First-principles data

Compound & Symmetry & Theory & Electron effective mass [m_0] \\
\hline
C$_2$H$_4$N$_4$ & #14 & HSE06+D3(BJ) & 0.94 \\